Calculated properties

rigid-ion Morse (force field) run on Gd2Si2O7 [C2/m], +0.75% (100) biaxial strain finished: strain energy = 0.936 meV atom⁻¹, average in-plane normal stress (+ tensile, − compressive) = 1.452 GPa
r2SCAN run on BaSi2 [P4332] finished: Hill shear modulus = 38.73 GPa, Young's modulus E in the Hill approximation = 94.82 GPa, elastic stiffness c11 = 95.08 GPa, elastic stiffness c12 = 38.35 GPa, elastic stiffness c44 = 47.72 GPa, Poisson's ratio (Hill) = 0.224
HISS run on CrNb5 [Cmmm], at p = 10 GPa finished: theoretical Eg = 0.00 eV
optPBE-vdW run on Ta2Ge3 [I4/mmm] finished: E_f = 0.00 eV atom⁻¹
MACE-MPA-0 (machine-learned potential) run on ZnMgS2 [Cm] finished: mean atomic volume = 21.7 A^3/atom
HSE06 run on HZnOF [Pnma], +3% [100]/[010] shear strain (remark: without LO-TO splitting) finished: ω_max(Γ) = 3742 cm⁻¹
LDA run on Bi2SnMg [I-42d] finished: mean atomic volume = 36.0 A^3/atom
r2SCAN+rVV10 run on InGa4P3As2 [R3m], +1.5% uniaxial strain along [11-20] finished: strain energy = 1.855 meV atom⁻¹, uniaxial stress σ (positive in tension) = 1.778 GPa
PBEsol run on SnInAg2Sb2 [R3m], uniaxial [0001] strain of -2.25%, laterally clamped finished: average DOS within approximately ±0.2 eV of the Fermi level = 0.394 states/eV per atom, strain energy = 2.511 meV atom⁻¹, uniaxial stress σ (positive in tension) = -1.536 GPa
r2SCAN run on Sc3C2 [P-3m1], at p = 15 GPa finished: mean atomic volume = 13.3 A^3/atom
PBEsol run on ZnSiP2 [Pna21] finished: mean atomic volume = 18.7 A^3/atom
r2SCAN+rVV10 run on GeSbSe3 [R3m] finished: mean atomic volume = 24.7 A^3/atom